Computed values

1. AgK2O4Sb (I-4, #82), (001) in-plane biaxial strain of -1%: HSE06 computed VBM–CBM gap 2.52 eV
2. hafnium monosilicide (Fm-3m, #225): r2SCAN+rVV10 (remark: doubtful: it includes the strain energy of another functional's geometry) total-energy difference E − E_Pnma 267.5 meV per atom
3. AlIn4P4Sb (Imm2, #44): HSE06 (remark: without LO-TO splitting) top zone-centre optical mode 400 1/cm
4. LaPd2Pt2Ag (Imm2): r2SCAN+SOC D(E) averaged from about 0.4 eV below to about 0.4 eV above E_F 0.622 states/eV per atom